When As<sub>4</sub>Ga<sub>3</sub>In<sub>5</sub>P<sub>4</sub> (Cm) (biaxially strained by +1.5% in the (010) plane) is calculated with HSE06, the longest Ga bond length in the first coordination shell is 2.531 Å and the out-of-plane strain normal to (010) is -0.719 %.

We ran r2SCAN on GaS<sub>2</sub>Se<sub>4</sub>Y<sub>3</sub> (P1) (biaxially strained by +1.2% in the (001) plane) and found that its longest Ga bond length in the first coordination shell is 2.439 Å and its out-of-plane strain normal to (001) is -1.037 %.